DFT results

[a mean-field microkinetic model on RPBE//rev-vdW-DF2 (worse than guessing on published processes)] thermal ALD of Rh on the Rh(211) surface from alternating pulses of [RhCl(CO)2]2 and CH3OH, doses: 10 Pa for 2 s then 100 Pa for 10 s, with 5 s purges (remark: this model missed its lab check; every site acts as a step edge in the model; the model has no sink for the precursor's carbon, so any that stays limits growth; no growth of Rh; that may be false, as this functional puts deposition too far uphill): net Rh atom uptake per ALD cycle at 100 °C = 0.016 atoms/nm²